Formula	Symmetry	Functional	N(E) within ~0.4 eV of EF [states/eV per atom]
SrScSb	I4/mmm	HSE06	0.793